According to harmonic transition-state theory on r²SCAN+rVV10//rev-vdW-DF2, the reaction Ru(C2H5)Cp(CO)* → Ru(C2H5)(Cp)* + CO* on Ru(10-15) (remark: the same calculation in rev-vdW-DF2 missed its lab check on barriers; the barrier may be far too high, as the path may not begin at the reactant's lowest pose) has a log10 of the forward rate constant in s⁻¹ (200 °C) of 6.8, a log10 of the forward rate constant in s⁻¹ (300 °C) of 7.9, a log10 of the forward rate constant in s⁻¹ (400 °C) of 8.7 and a log10 of the backward rate constant in s⁻¹ (300 °C, per site at unit coverages) of 5.9. At the harmonic transition-state theory on rev-vdW-DF2 level, the reaction ZnF* + H* → Zn* + HF* on Mo(110) (remark: this method missed its lab check on barriers; probably too high; only an estimate, as no saddle converged) shows a log10 of the forward rate constant in s⁻¹ (200 °C, per site at unit coverages) of -2.4, a log10 of the forward rate constant in s⁻¹ (300 °C, per site at unit coverages) of 0.8, a log10 of the forward rate constant in s⁻¹ (400 °C, per site at unit coverages) of 3.1 and a log10 of the backward rate constant in s⁻¹ (300 °C, per site at unit coverages) of 12.0.